Computed values

[HSE06@PBE] 3C-SiC (1 1 0), 12.3-Å-thick slab passivated with hydrogen: computed minimum direct band gap = 2.769 eV [measured: bulk SiC (3C, F-43m): smallest direct gap 6.0 eV (298 K)]